Y2NiZn (space group Amm2) / rev-vdW-DF2 / calculated bandgap energy 0.00 eV
CaRhAl4Si2 (space group #123), same cell size and shape as SrRhAl4Si2 / HSE12s / calculated bandgap energy 0.00 eV